At the PBE level, O9TlW3 (space group P6mm) (-3.6% equibiaxial strain in (10-10), other strain components zero) shows a DOS within ~0.4 eV of E_F of 0.137 states/eV per atom and a mean biaxial stress (tension positive) of -20.61 GPa.

At the optB88-vdW level, HfCSi (space group Fdd2) (at 1.5 GPa) shows a calculated band gap of 0.00 eV.

According to PBEsol, Ca3Ag3P2Bi (space group P-6) (remark: doubtful) has a C44 of 44.26 GPa, a Poisson's ratio (Voigt–Reuss–Hill average) of 0.261, a polycrystalline longitudinal elastic wave velocity v_l of 4.486 km/s, a v_t (polycrystal) of 2.552 km/s and a Debye temperature Θ_D from the average sound velocity of 305.0 K.

At the PBEsol level, Al2AsN (space group Cm) shows an enthalpy of formation of -0.64 eV atom⁻¹.

At the r2SCAN level, Cl6Cs5Rb (space group P-3m1) shows a calculated band gap of 5.53 eV.

At the PBEsol level, C4HfNbSi2 (space group P3m1) (+0.75% axial strain in the [0001] direction) shows a DOS within ~0.4 eV of E_F of 0.267 states/eV per atom, an E(ε) − E(0) of 0.404 meV atom⁻¹ and a uniaxial stress (tension positive) of 1.767 GPa.

At the GFN1-xTB (tight binding) level, CHfN4V4 (space group R3m) (remark: doubtful: it relaxed to a cell whose proportions differ from the given one's by over 8%) shows a lowest zone-centre optic mode frequency (negative when imaginary) of 79.51 cm^-1.

According to LAK, Ge5N8Si (space group I-4) ((001) plane strained biaxially by +3%) has a calculated band gap of 2.42 eV.

At the PBE level, a nanosheet of nickel selenide (NiSe) shows a DOS within ~0.2 eV of E_F of 1.270 states/eV per atom.

According to PET-OMat-S (machine-learned potential), HZO (HfZrO4) (space group Pc) has a mean atomic volume of 11.8 Å3/atom.

At the PBEsol level, Cs3Cu8Se6 (space group C2/m) (+1% equibiaxial strain in (001), other strain components zero) shows a mean NN distance of 2.589 Å, a minimum first-shell coordination distance d_min of Cu of 2.351 Å and a first-shell Cu bond distance (max.) of 3.040 Å.

According to PBEsol, Ag2Ni3Sn2 (space group C2/m) ((001) plane strained biaxially by -2.4%) has a lattice parameter a of 11.44 Å, a unit-cell parameter b of 3.895 Å, a c of 5.487 Å, a density ρ of 9.123 g/cm³, a mean NN distance of 2.532 Å and a minimum first-shell coordination distance d_min of Ni of 2.502 Å.